{"formula": "hydroxylated (101) face of α-cristobalite SiO2 with 4.9 OH nm⁻² present as single silanols", "case": "band of the Si-O stretch of O bonded to Hf and Si (mixed with the Hf-O stretch of O bonded to Hf and Si; one mode per cell) at the reacting site after the step Hf-O-H* + TiCl4 → Hf-O-TiCl3* + HCl (earlier: HfCl4 binds at O-H and loses Cl as HCl, then H2O replaces the grafted group's Cl with OH, releasing HCl (three times)), 1.6 nm² per periodic cell", "xc": "rev-vdW-DF2", "remark": "such values missed their lab check in r2SCAN+rVV10; the product may have lower forms", "harmonic frequency [cm^-1]": 995}
{"formula": "CHCHCCHCH* dissociating to CHCHCCHC* + H* on Al/Cu-terminated η2-CuAl(001) (b < c < a)", "xc": "harmonic transition-state theory on optB88-vdW//rev-vdW-DF2", "remark": "the same calculation in rev-vdW-DF2 missed its lab check on barriers", "log10 of the forward rate constant in s⁻¹ at 200 °C": -5.5, "log10 of the forward rate constant in s⁻¹ at 300 °C": -2.2, "log10 of the forward rate constant in s⁻¹ at 400 °C": 0.2, "log10 of the reverse rate constant in s⁻¹ at 300 °C, per site at unit coverages": 5.5}
{"formula": "zinc blende BN", "case": "substitutional Si impurity at the B site next to a substitutional Mg impurity at the B site, global-minimum configuration found for each charge state", "xc": "HSE", "remark": "not checked against measurements", "shift of the defect formation energy on -1.5% hydrostatic volume change, q = +1, Fermi level pinned at the valence band maximum [meV]": 629, "shift of the defect formation energy on +1.5% hydrostatic volume change, q = +1, Fermi level pinned at the valence band maximum [meV]": -614, "change in defect formation energy at -2% biaxial strain in the (001) plane, most favorable orientation, charge state +1, Fermi level at the VBM [meV]": 1325, "strain-induced shift in formation energy for the lowest-energy defect orientation, uniaxial stress along [110], -1% strain, q = +1, E_F = E_VBM [meV]": 327, "strain-induced shift in formation energy for the lowest-energy defect orientation, uniaxial stress along [110], +1% strain, q = +1, E_F = E_VBM [meV]": -300}
{"formula": "CH3OH* dissociation to CH3O* and H* on the Ru(10-15) surface at a Cp precoverage of 1.8 nm⁻²", "case": "slab cell with a surface area of 1.69 nm²", "xc": "rev-vdW-DF2", "remark": "this method missed its lab check on clean surfaces' barriers; the clean surface's cell may differ in width", "transition-state energy relative to that on the clean surface, both referenced to the gas phase [eV]": 0.37}
{"formula": "Co monomer at an A step (square microfacet) on Zr(0001)", "xc": "transition-state theory on PBEsol", "remark": "the same calculation in r2SCAN+rVV10 missed its lab check on barriers; functionals disagree on its spin", "per-path rate constant for hopping along the foot of the step at 25 °C [s⁻¹]": 5.1, "per-path rate constant for hopping along the foot of the step at 100 °C [s⁻¹]": 1300, "per-path rate constant for hopping along the foot of the step at 250 °C [s⁻¹]": 680000, "per-path rate constant for hopping along the foot of the step at 400 °C [s⁻¹]": 2.2e+07}
{"formula": "gaseous AlMe2(NMe3)", "case": "name: dimethyl(trimethylamine)aluminium", "xc": "binary-encounter-Bethe (BEB) theory on G0W0 levels//ωB97X-D3(BJ)", "remark": "not checked against measurements", "total ionisation cross section σ_ion for 50 eV electrons [Å²]": 21.5, "total ionisation cross section σ_ion for 70 eV electrons [Å²]": 22.2, "total ionisation cross section σ_ion for 100 eV electrons [Å²]": 21.1, "total ionisation cross section σ_ion for 200 eV electrons [Å²]": 16.3, "total ionisation cross section σ_ion for 500 eV electrons [Å²]": 9.32, "total ionisation cross section σ_ion for 1000 eV electrons [Å²]": 5.60}
{"formula": "additional I adatom on Al/Ni-terminated NiAl(110) already covered with 7.5 I per nm²", "case": "slab cell with a surface area of 0.94 nm²", "xc": "rev-vdW-DF2", "remark": "this method missed its lab check on clean surfaces; the layer rearranges into a higher form than its reference, and a lower one may exist", "surface binding energy of the adsorbate, E_b (negative if bound) [eV]": -1.64, "shift in adsorption energy vs. the clean surface (positive if weaker) [eV]": 1.09}
{"formula": "a-Ga-Zn-O (cation ratio Ga:Zn = 2:1)", "case": "Ga atom (bonded to 4 O; 3.81 Å from the defect) at an O vacancy holding one H (charge +1; as H on metal; the missing O was bonded to 2 Ga and 1 Zn; nearest metals Ga at 1.7 Å, Zn at 1.8 Å, Ga at 3.0 Å, Zn at 3.3 Å and Ga at 3.5 Å)", "xc": "HSE06 on r2SCAN geometries", "remark": "such values missed their lab check; a learned potential made the glass", "C_Q(⁷¹Ga) [MHz]": -18.1}